Computed values

monoclinic As2Se3 (P21/c), interstitial B by DD-RSH-CAM (remark: a lower state may be missing; this method missed its lab check on levels) → zero-phonon transition energy for hole capture by the q = 0 defect 1.16 eV, d_FC (hole capture, initial charge state 0) 0.52 eV, average phonon energy for hole capture in charge state 0 13 meV, lower-bound estimate of the Huang–Rhys parameter S for hole trapping in charge state 0 41.0, classical hole capture barrier (q = 0) 0.20 eV, PL peak position for radiative hole capture by the 0 charge state 0.65 eV
wurtzite BeO (P63mc), Ru on Be's site by DD-RSH-CAM → zero-phonon line (ZPL) for electron capture at q = +1 6.69 eV, Franck-Condon shift d_FC for capture of an electron by a center of charge +1 1.37 eV, mean phonon energy E_ph for capture of an electron by the +1 charge state 107 meV, Huang–Rhys factor S (lower bound, electron capture, q = +1) 12.9, classical NMP barrier (e⁻ capture, initial charge state +1) 5.15 eV, peak photon energy emitted if electron capture by the +1 charge state is radiative 5.32 eV
wurtzite CdS (P63mc), interstitial Ru by DD-RSH-CAM (remark: a lower state may be missing; this method missed its lab check on levels) → zero-phonon line (ZPL) for electron capture at q = +3 2.47 eV, Franck-Condon shift d_FC for capture of an electron by a center of charge +3 0.26 eV, mean phonon energy E_ph for capture of an electron by the +3 charge state 27 meV, Huang–Rhys factor S (lower bound, electron capture, q = +3) 10.0, classical NMP barrier (e⁻ capture, initial charge state +3) 4.63 eV, peak photon energy emitted if electron capture by the +3 charge state is radiative 2.21 eV
InAl₇N₈ (Cm), H_N, chemically ordered alloy, 4b position with a first shell of 3 Al and 1 In at a mean radius of 1.92 Å by r2SCAN with HSE06 band edges → zero-phonon transition energy for hole capture by the q = 0 defect 2.51 eV, d_FC (hole capture, initial charge state 0) 0.95 eV, average phonon energy for hole capture in charge state 0 80 meV, lower-bound estimate of the Huang–Rhys parameter S for hole trapping in charge state 0 11.9, classical hole capture barrier (q = 0) 0.64 eV, emission FWHM at 300 K for hole capture in charge state 0 0.68 eV
molybdenite (MoS₂) (P6₃/mmc), Cr_Mo by DD-RSH-CAM (remark: this method missed its lab check on levels) → zero-phonon transition energy for hole capture by the q = -1 defect 0.77 eV, d_FC (hole capture, initial charge state -1) 0.12 eV, average phonon energy for hole capture in charge state -1 27 meV, lower-bound estimate of the Huang–Rhys parameter S for hole trapping in charge state -1 4.4, classical hole capture barrier (q = -1) 0.91 eV, PL peak position for radiative hole capture by the -1 charge state 0.65 eV
h-BN (P63/mmc), Y on B's site by HSE06 → zero-phonon line (ZPL) for electron capture at q = +1 4.87 eV, Franck-Condon shift d_FC for capture of an electron by a center of charge +1 0.71 eV, mean phonon energy E_ph for capture of an electron by the +1 charge state 111 meV, Huang–Rhys factor S (lower bound, electron capture, q = +1) 6.4, classical NMP barrier (e⁻ capture, initial charge state +1) 6.12 eV, peak photon energy emitted if electron capture by the +1 charge state is radiative 4.16 eV
beta-Si₃N₄ (P6₃/m), Na_Si by HSE06 → zero-phonon line (ZPL) for electron capture at q = -2 3.46 eV, Franck-Condon shift d_FC for capture of an electron by a center of charge -2 1.22 eV, peak photon energy emitted if electron capture by the -2 charge state is radiative 2.25 eV, PL FWHM (300 K, electron capture, initial charge -2) 0.78 eV
alpha-TeO₂ (P4₁2₁2), Cr_Te by HSE06 (remark: this method missed its lab check on levels) → zero-phonon transition energy for hole capture by the q = -2 defect 2.86 eV, d_FC (hole capture, initial charge state -2) 1.36 eV, average phonon energy for hole capture in charge state -2 57 meV, lower-bound estimate of the Huang–Rhys parameter S for hole trapping in charge state -2 23.7, classical hole capture barrier (q = -2) 0.42 eV, PL peak position for radiative hole capture by the -2 charge state 1.51 eV